According to PBEsol on HSE06 geometries, a Fe-for-Ga substitution next to an As-for-N substitution in GaN (charge 0, spin 5/2, about C3v symmetry, nucleus: Ga with 4 N at 1.94 to 1.97 Å, 4.71 Å from the atom with the most spin) (remark: the isotropic part lacks core polarization) has a ⁶⁹Ga isotropic hyperfine coupling of 9.29 MHz and a dipolar hyperfine coupling T(⁶⁹Ga) (A∥ = A_iso + 2T) of 0.68 MHz.
According to LAK on r2SCAN geometries, an O atom (bonded to 3 Ga at 1.80 to 1.93 Å) in amorphous Ga-Zn oxide (Ga:Zn = 5:1) (defect-free, quenched sample 7) (remark: such values missed their lab check; a learned potential made the glass) has a ¹⁷O quadrupole coupling constant (C_Q) of 5.27 MHz.